DFT results

When KCN (space group Pmmn) is calculated with vdW-DF3-opt1, the energy of formation is -0.36 eV per atom. When KCN (Fm-3m) is measured, the formation enthalpy is -113 kJ/mol (298 K).
We ran BEEF-vdW on LuTe (space group P63/mmc) (remark: doubtful: it includes the strain energy of another functional's geometry) and found that its energy of formation is -1.03 eV per atom.